Simulation summary

A Ga atom (bonded to 5 O; 2.82 Å from the defect) at interstitial H (charge -1; as H on metal; nearest metals Ga at 1.5 Å, Ga at 2.5 Å, Ga at 2.8 Å, Ga at 2.9 Å and Ga at 2.9 Å) in amorphous Ga-Zn oxide (Ga:Zn = 5:1) was studied in HSE06 on r²SCAN geometries (remark: such values missed their lab check; a learned potential made the glass; usually not the lowest form at this charge; includes a lasting rearrangement of the glass), where its ⁷¹Ga C_Q equals 14.2 MHz.